Calculated properties

Crystal	System	Method	Zn–O(leaving group) distance [Å]
third intermediate in the aqueous cleavage of the Zn-O bond of Zn(OH)(H2O)2-OZn(OH)(H2O)2 (a cluster model of an oxide of In, Ga, Zn or Sn, such as IGZO or ITO) by two HF	3 further explicit waters, etchant at 1 mol/L, its parts already together, a path on which the metal first binds the new group; at this point: with the bond whole and a new group other than water on the metal	B3LYP-D4/C-PCM	2.257